* rutile IrO2, (001) face, film thickness 8.0 Å: DFT (LDA) work function Φ 4.84 eV
* GaAl3Sb4 (space group R3m), (11-20) surface, 11.0 Å film: DFT-PBE surface energy per unit area 0.51 J/m^2
* SnSSe (space group Imma), neutral Se-on-S antisite, 24-atom cell: DFT-r2SCAN average outward movement of the atoms coordinating the defect site 0.020 angstrom, maximum atomic displacement in the host lattice 0.028 angstrom
* LaYCl6 (space group P-6): DFT-r2SCAN (remark: doubtful) m_h* (harmonic average over directions) 1.719 m0
* SnGeO4 (space group P2/c), (001) face, film thickness 7.6 Å: DFT-HSE06 VBM depth below vacuum 8.57 eV
* ScGaAl2O6 (space group R3): DFT (LDA) speed of sound (shear waves, polycrystal) 4.854 km s⁻¹, Debye temperature (elastic) 765.6 K
* RbAuS (space group Cmcm), (100) face, film thickness 16.5 Å: DFT-PBEsol VBM depth below vacuum 4.22 eV
* Ge2SSe, antimony at the sulfur position (site 1 of 2) in a sheet, doped with 25% antimony: DFT-PBEsol work function Φ 4.40 eV
* NiCo2SiGe (space group P-6m2), copper at the nickel position, at a (0001) biaxial strain of +1.5% (ordered structure's axes), site fraction 1/6: MACE-MPA-0 (machine-learned potential) substitution energy 0.91 eV
* wurtzite LiBr, neutral bromine self-interstitial, 36-site supercell: DFT-r2SCAN maximum atomic displacement in the host lattice 1.365 angstrom
* MoB4 (space group Immm), neutral missing boron atom, B-rich limit, 25-atom supercell: DFT-PBE formation energy 2.56 eV
* NiAl3 (space group R-3m), (11-20) face, film thickness 7.0 Å: SevenNet-0 (machine-learned potential) surface energy per unit area 1.14 J/m^2